First-principles data

Task: estimate the HSE06 + one-dimensional multiphonon theory result for a Be dopant on a C site in 4H-SiC (at the k site of the C sublattice, magnetization 0 μB (charge state +2) and 1 μB (charge state +1), metastable geometry in charge state +1) (remark: it has rearranged away from the named sites; one charge is never the lowest (negative U); from an extrapolated curve; other routes probably dominate; such values missed their lab check badly, and real capture can be far faster).
Answer: electron capture cross section by direct multiphonon emission at room temperature for the defect in charge state +2 1.7e-20 cm², electron capture cross section by direct multiphonon emission at 150 K for the defect in charge state +2 1.1e-20 cm², electron capture cross section by direct multiphonon emission at 450 K for the defect in charge state +2 4.3e-20 cm², direct multiphonon rate coefficient for electron capture at room temperature into the defect with initial charge q = +2 3.4e-13 cm³/s and activation energy of the electron capture cross-section near 300 K, charge state +2 0.04 eV

Task: estimate the LAK on r2SCAN geometries result for an In atom (bonded to 5 O; 2.83 Å from the defect) at interstitial H (charge -1; as H on metal; nearest metals Zn at 1.7 Å, In at 1.9 Å, In at 2.8 Å, Zn at 3.0 Å and Zn at 3.2 Å) in amorphous InGaZnO_x (In/Ga/Zn molar ratio 3/1/2) (remark: such values missed their lab check, which had only other elements; a learned potential made the glass; usually not the lowest form at this charge; includes a lasting rearrangement of the glass; the sign means little, as η is near 1).
Answer: C_Q(¹¹⁵In) 126 MHz